Calculated properties

DFT-PBEsol predicts that B2 IrAl in Pm-3m has a volume of 13 Å³ per atom.